Computed values

- beta-silicon nitride (space group P63/m), P_Si-P_Si complex, -1 charge state, S = 1/2, symmetry close to C1: DD-PBE0 on HSE06 geometries (remark: this charge is never the stable one) total net spin on nitrogen atoms 0.32 electrons, total net spin on phosphorus atoms 0.58 electrons, total net spin on silicon atoms 0.11 electrons
- wurtzite zinc(II) oxide (space group P63mc), N_O, net charge +2, electron spin 1/2, roughly Cs local symmetry: HSE (remark: this charge is never the stable one) total net spin on nitrogen atoms 0.51 electrons, total net spin on oxygen atoms 0.41 electrons, total net spin on zinc atoms 0.08 electrons